Simulation summary

| formula | symmetry | case | functional | result |
|---|---|---|---|---|
| S3Se2Te3V4 | P3m1 | using the Mo4S3Se2Te3 cell parameters | PBE+D3(BJ) | mean nearest-neighbor separation 2.502 Å; average of the 6 shortest interatomic distances from the V site 2.518 Å |
| As4CsFe4Rb | Cmmm | -3.6% equibiaxial strain in (100) | PET-OMat-S (machine-learned potential) | volume per atom 20.6 Å^3/atom |
| Cd2CoO6Re | P21/c | - | PBE+U | volume per atom 11.8 Å^3/atom |
| Fe3Co2Ni | P4/mmm | - | r²SCAN | total magnetic moment per atom 2.23 Bohr magnetons per atom |